Simulation summary

We ran r²SCAN on Na3SrMnO5 (P1) and found that its calculated min. direct gap is 1.09 eV.

When PbICl (lead chloride iodide) (Amm2) is calculated with HSE06, the calculated Eg is 2.94 eV.